Simulation summary

| Formula | System | Method | Remark | log10 of the uptake rate ratio of Mo(110) to SiO2 at 350 °C |
|---|---|---|---|---|
| clean molybdenum (110) versus OH-terminated amorphous SiO2 (4.1 OH/nm²) | initial uptake of bis(cyclopentadienyl)dihydridomolybdenum after the inhibitor aniline (100 Pa; a full layer wherever it stays), precursor at 10 Pa | transition-state theory on optB88-vdW//r2SCAN+rVV10 (no better than guessing on published processes) | r2SCAN+rVV10 missed its lab check on sticking probabilities; first steps on ideal surfaces, not a film's selectivity; one patch of a glass that a learned potential made; the slab has a lower form; this approach missed its lab check on selectivity; uptake on Mo(110) is rough; uptake on SiO2 may be too high | -12.6 |